Within DFT-r2SCAN, FePtNi10 (C2/m) (-2.4% uniaxial strain along [010]) is found to have an average DOS within approximately ±0.4 eV of the Fermi level of 0.948 states/eV per atom, a spin polarisation near the Fermi level of -69.92 %, a maximum site-projected spin moment of 3.244 μ_B, an E$_{strained}$ − E$_{unstrained}$ of 3.284 meV/atom and a tension-positive uniaxial stress of -3.856 GPa. TiVSi$_{2}$C$_{4}$ (Pm, No. 6) was studied in DFT-PBEsol, where its average DOS within approximately ±0.4 eV of the Fermi level equals 0.430 states/eV per atom, its G$_{Hill}$ equals 75.99 GPa, its polycrystalline Young's modulus (Hill) equals 202.5 GPa, its highest Γ-point phonon frequency of the simulation cell equals 772.7 cm^-1, its mixing energy relative to TiSi$_{3}$C$_{4}$ and TiV$_{3}$C$_{4}$ in the Pmm2 structure equals 75.58 meV/atom and its VRH Poisson's ratio equals 0.333. Mg$_{6}$Ti$_{2}$NbPb$_{3}$ intermetallic (C2/m, No. 12) was studied in DFT-HSE06, where its average DOS within approximately ±0.4 eV of the Fermi level equals 0.443 states/eV per atom. Y6Hg2AlIn3 (I4mm) was studied in DFT-r2SCAN, where its average DOS within approximately ±0.4 eV of the Fermi level equals 0.599 states/eV per atom. Within DFT-r2SCAN, La$_{2}$Co$_{2}$NiPtAs$_{4}$ (C222, No. 21) is found to have an average DOS within approximately ±0.4 eV of the Fermi level of 0.486 states/eV per atom, a spin polarisation near the Fermi level of -12.74 % and a maximum site-projected spin moment of 1.529 μ_B. Ti3Zn6SiGe2 (C2/m) was studied in DFT-PBEsol, where its average DOS within approximately ±0.4 eV of the Fermi level equals 0.363 states/eV per atom, its G$_{Hill}$ equals 76.30 GPa, its polycrystalline Young's modulus (Hill) equals 189.8 GPa, its highest Γ-point phonon frequency of the simulation cell equals 332.8 cm^-1, its mixing energy relative to TiZn$_{2}$Si and TiZn$_{2}$Ge in the P4/mmm structure equals 1.529 meV/atom and its VRH Poisson's ratio equals 0.244. Within DFT-r2SCAN, Cd7Se4Te3 (R3m) is found to have an average DOS within approximately ±0.4 eV of the Fermi level of 0.225 states/eV per atom. AuIn$_{4}$ intermetallic (Ccce, No. 68) was studied in DFT-PBEsol, where its average DOS within approximately ±0.4 eV of the Fermi level equals 0.394 states/eV per atom and its highest Γ-point phonon frequency of the simulation cell equals 140.3 cm^-1. Ir$_{8}$PdPt intermetallic (P4/m, No. 83) was studied in DFT-r2SCAN, where its average DOS within approximately ±0.4 eV of the Fermi level equals 1.032 states/eV per atom, its highest Γ-point phonon frequency of the simulation cell equals 207.1 cm^-1 and its mixing energy relative to Ir$_{4}$Pt and Ir$_{4}$Pd in the I4/m structure equals 0.157 meV/atom. tungsten vanadium carbide (WVC$_{2}$) (P$\bar{6}$, No. 174) was studied in optB86b-vdW, where its average DOS within approximately ±0.4 eV of the Fermi level equals 0.414 states/eV per atom. Within DFT-r2SCAN, Cd$_{2}$SnPbBi$_{4}$ intermetallic (I$\bar{4}$, No. 82) is found to have an average DOS within approximately ±0.4 eV of the Fermi level of 0.183 states/eV per atom, a highest Γ-point phonon frequency of the simulation cell of 145.6 cm^-1 and a mixing energy relative to CdSnBi$_{2}$ and CdPbBi$_{2}$ in the I$\bar{4}$2d structure of -0.344 meV/atom. In$_{4}$Sn intermetallic (C2/m, No. 12) was studied in rev-vdW-DF2, where its average DOS within approximately ±0.4 eV of the Fermi level equals 0.471 states/eV per atom. MnFe2Al3 (Cmmm) was studied in DFT-HSE06 (remark: doubtful: the cells may be in different spin or electronic states, so their differences needn't come from the stated change), where its average DOS within approximately ±0.4 eV of the Fermi level equals 0.274 states/eV per atom, its spin polarisation near the Fermi level equals -7.89 % and its maximum site-projected spin moment equals 3.776 μ_B. Within DFT-PBEsol, Ti$_{8}$NbVCo$_{2}$ intermetallic (I4/mmm, No. 139) (ε$_{biax}$ = +3% in the (001) plane) is found to have an average DOS within approximately ±0.4 eV of the Fermi level of 1.588 states/eV per atom, an E$_{strained}$ − E$_{unstrained}$ of 14.94 meV/atom and a direction-averaged in-plane stress σ$_{ip}$ (positive for tension) of 4.921 GPa. Within DFT-r2SCAN, Sc$_{4}$FeRu$_{3}$ intermetallic (Im$\bar{3}$m, No. 229) is found to have an average DOS within approximately ±0.4 eV of the Fermi level of 0.863 states/eV per atom, a spin polarisation near the Fermi level of -43.69 %, a G$_{Hill}$ of 10.59 GPa, a polycrystalline Young's modulus (Hill) of 31.03 GPa, a highest Γ-point phonon frequency of the simulation cell of 286.3 cm^-1 and a maximum site-projected spin moment of 2.806 μ_B. Within DFT-r2SCAN, Ba4Mg3ZnAl2 (Cm) is found to have an average DOS within approximately ±0.4 eV of the Fermi level of 0.696 states/eV per atom, a highest Γ-point phonon frequency of the simulation cell of 275.9 cm^-1 and a mixing energy relative to Ba$_{2}$Zn$_{2}$Al and Ba$_{2}$Mg$_{2}$Al in the Immm structure of 12.60 meV/atom. Within DFT-HSE06, Fe3Co2Ni (P2/m) (remark: doubtful: the cell isn't fully relaxed) is found to have an average DOS within approximately ±0.4 eV of the Fermi level of 0.287 states/eV per atom, a spin polarisation near the Fermi level of -21.53 % and a maximum site-projected spin moment of 3.411 μ_B. Mg$_{2}$PdZn intermetallic (Immm, No. 71) was studied in r2SCAN+SOC, where its average DOS within approximately ±0.4 eV of the Fermi level equals 0.288 states/eV per atom. strontium calcium gold silicide (Sr$_{2}$CaAu$_{3}$Si$_{6}$) (C2/m, No. 12) (at the lattice parameters of Sr$_{2}$CaPd$_{3}$Si$_{6}$) was studied in vdW-DF3-opt2 (remark: doubtful: it relaxed to a cell whose proportions differ from the given one's by over 8%), where its average DOS within approximately ±0.4 eV of the Fermi level equals 0.297 states/eV per atom. Mg$_{8}$Ni$_{3}$Rh intermetallic (C2/m, No. 12) was studied in DFT-r2SCAN, where its average DOS within approximately ±0.4 eV of the Fermi level equals 0.424 states/eV per atom, its highest Γ-point phonon frequency of the simulation cell equals 325.7 cm^-1 and its mixing energy relative to Mg$_{2}$Rh and Mg$_{2}$Ni in the I4/mmm structure equals -0.686 meV/atom. hafnium vanadium boride (HfVB$_{4}$) (Pmmm, No. 47) ((1,1) superlattice) was studied in DFT-r2SCAN, where its average DOS within approximately ±0.4 eV of the Fermi level equals 0.373 states/eV per atom, its directionally averaged bare plasma frequency equals 4.962 eV and its mean ρ$_{0}$ × λ over crystal directions equals 10.12 10⁻¹⁶ Ω m². Within r2SCAN+rVV10, Pd3FeAg2 (P4/mmm) is found to have an average DOS within approximately ±0.4 eV of the Fermi level of 0.486 states/eV per atom, a spin polarisation near the Fermi level of -40.72 % and a maximum site-projected spin moment of 3.463 μ_B. Zr$_{8}$CuAgGa$_{2}$ intermetallic (P422, No. 89) was studied in DFT (LDA), where its average DOS within approximately ±0.4 eV of the Fermi level equals 1.145 states/eV per atom. barium strontium copper oxide (Ba$_{2}$SrCu$_{3}$O$_{6}$) (C2/m, No. 12) (ε$_{biax}$ = +2.4% in the (100) plane) was studied in r2SCAN+SOC (remark: doubtful: the average over energy may be far from the value at the Fermi level itself, and can even change the other way), where its average DOS within approximately ±0.4 eV of the Fermi level equals 0.220 states/eV per atom. Within DFT-HSE06, Ti4NbWAl6 (C2/m) is found to have an average DOS within approximately ±0.4 eV of the Fermi level of 0.497 states/eV per atom. nickel tin silicide (Ni$_{10}$SnSi) (C2/m, No. 12) was studied in DFT-r2SCAN, where its average DOS within approximately ±0.4 eV of the Fermi level equals 0.872 states/eV per atom, its spin polarisation near the Fermi level equals -49.82 %, its highest Γ-point phonon frequency of the simulation cell equals 314.0 cm^-1, its maximum site-projected spin moment equals 0.510 μ_B and its mixing energy relative to Ni$_{5}$Sn and Ni$_{5}$Si in the Cmmm structure equals 25.02 meV/atom. Sc$_{2}$FeCuCo$_{4}$C$_{2}$ (I4/mmm, No. 139) was studied in DFT-HSE06 (remark: doubtful: the cells may be in different spin or electronic states, so their differences needn't come from the stated change), where its average DOS within approximately ±0.4 eV of the Fermi level equals 0.334 states/eV per atom and its highest Γ-point phonon frequency of the simulation cell equals 740.0 cm^-1. Ca$_{8}$Cu$_{3}$Ag intermetallic (P422, No. 89) was studied in DFT-PBEsol (remark: doubtful), where its average DOS within approximately ±0.4 eV of the Fermi level equals 0.782 states/eV per atom. manganese iron silicide (MnFeSi$_{4}$) (P4/mmm, No. 123) was studied in AM05, where its average DOS within approximately ±0.4 eV of the Fermi level equals 0.565 states/eV per atom, its spin polarisation near the Fermi level equals -4.72 % and its maximum site-projected spin moment equals 0.171 μ_B. Within DFT-HSE06, W2Mo2Ge3Si5 (P4mm) is found to have an average DOS within approximately ±0.4 eV of the Fermi level of 0.079 states/eV per atom. W2ZrMoS8 (P3m1) (on the lattice of W2TiMoS8) was studied in rev-vdW-DF2, where its average DOS within approximately ±0.4 eV of the Fermi level equals 0.143 states/eV per atom. Within vdW-DF, NiPtAu$_{8}$ intermetallic (P4/m, No. 83) (remark: doubtful: the average over energy may be far from the value at the Fermi level itself, and can even change the other way) is found to have an average DOS within approximately ±0.4 eV of the Fermi level of 0.688 states/eV per atom.